Calculations on scandium trialuminide (Al<sub>3</sub>Sc) (Pm-3m, No. 221) (L1_2 structure, uniaxial compression along [110], all other stress components relaxed) with RPBE (remark: past the first instability in r2SCAN) yield a true compressive stress at 18% compression of 69.1 GPa, a true compressive stress at 20% compression of 83.4 GPa, a true compressive stress at 22% compression of 99.3 GPa, a true compressive stress at 24% compression of 118.5 GPa, a true compressive stress at 26% compression of 140.8 GPa and a true compressive stress at 28% compression of 164.1 GPa.